Q: What does r²SCAN+rVV10 give for titanium-doped Hf0.5Zr0.5O2 in the polar Pca2_1 phase, Ti on 6.25% of cation sites ((001) epitaxial film, +3% biaxial strain, alloy modeled by one Hf15Zr15Ti2O64 SQS) (remark: not checked against measurements)?
A: The a is 5.400 Å, the unit-cell dimension along the b axis is 5.169 Å and the c lattice parameter is 4.981 Å.

Task: estimate the r²SCAN+rVV10 with HSE06 band edges result for a Ba dopant on an In site (BaIn) in ZB indium(III) phosphide (remark: this method missed its lab check).
Answer: (0/−1) CTL above the VBM 0.72 eV and (0/−1) CTL below the CBM 0.70 eV

Task: estimate the r²SCAN + dilute-defect thermodynamics result for titanium monosilicide (No. 62) (0.2 at.% Ti-rich) (remark: this method missed its lab check on diffusion in compounds; a lower path may exist).
Answer: effective activation energy for diffusion along b via the Si antisite-vacancy pair at 300 °C (formation + migration) 13.05 eV

Q: What does PBEsol give for In_5 on hydroxylated α-Al2O3(0001) (15.3 bridging OH nm⁻²) (lowest-energy structure found, unreacted with the surface) (remark: the same calculation in r2SCAN+rVV10 missed its lab check)?
A: The energy gain per atom on clustering of isolated adatoms (positive if clustering is favorable) is 0.90 eV, the energy cost of splitting off one atom as an isolated adatom is 1.13 eV, the Eb = (E_slab + n E_atom − E_cluster/slab)/n is 1.77 eV and the binding energy relative to separate adsorbed clusters of 3 and 2 atoms (positive if bound) is 2.02 eV.

Q: What does transition-state theory on rev-vdW-DF2//r²SCAN+rVV10 give for isopropoxodimethylaluminium adsorbed on a-SiO2 (4.1 OH/nm²) (A = 1.45 nm² per cell) (remark: not checked against measurements; one patch of a glass that a learned potential made; the reference surface relaxed to a lower form; the slab has a lower form)?
A: The Arrhenius activation energy for molecular desorption (250 °C) is 1.56 eV, the log10 of the rate coefficient for molecular desorption in s⁻¹ at 150 °C is 2.0, the log10 of the rate coefficient for molecular desorption in s⁻¹ at 250 °C is 5.5, the log10 of the rate coefficient for molecular desorption in s⁻¹ at 350 °C is 7.9 and the log10 of the rate coefficient for molecular desorption in s⁻¹ at 450 °C is 9.6.

Q: What does r²SCAN+rVV10//rev-vdW-DF2 give for the reaction SiH2OC(CH3)(CHC(CH3)(O))* → SiHOC(CH3)(CHC(CH3)(O))* + H* on Ni(111) (remark: not checked against measurements)?
A: The energy of reaction with all species adsorbed separately is -0.38 eV.

Task: estimate the HSE06 on r²SCAN geometries result for an O atom (bonded to 3 In and 1 Zn at 1.99 to 2.35 Å) in amorphous ternary oxide containing indium and zinc in a mole ratio of 1 to 2 (quenched structure 2, no defects) (remark: such values missed their lab check; a learned potential made the glass).
Answer: ¹⁷O quadrupolar coupling constant C_Q 2.25 MHz

Task: estimate the rev-vdW-DF2 result for the reaction Rh(hfac)* + O* → Rh* + CF3C(O)2CHC(CF3)O* on Rh(211) (hfac: hexafluoroacetylacetonate) (remark: this method puts whole depositions too far uphill).
Answer: energy of reaction with all species adsorbed separately 0.85 eV